{"compound": "outward diffusion of Cl at the Al-terminated θ-CuAl2(001) surface", "system": "1.4 Cl atoms/nm², from its most stable site 2.15 to 5 Å deep to that up to 2.15 Å deep", "method": "r²SCAN+rVV10 + harmonic transition-state theory on rescaled rev-vdW-DF2 geometries and vibrations", "remark": "not checked against measurements; metastable, as a structure with a displaced host atom lies lower", "base-10 logarithm of the rate constant in s⁻¹ at 200 °C": 5.6, "base-10 logarithm of the rate constant in s⁻¹ at 300 °C": 6.9, "base-10 logarithm of the rate constant in s⁻¹ at 400 °C": 7.7}